First-principles data

revTPSS predicts that Zr substituting for Hf in HfMoN2 [P-6m2] (11.1% Zr) has a DOS within ~0.4 eV of EF of 0.286 states/eV per atom.
DFT-PBEsol predicts that In-site Ge in CuInSe2 [R3m] (substituted fraction x = 1/7) has a DOS within ~0.4 eV of EF of 0.175 states/eV per atom.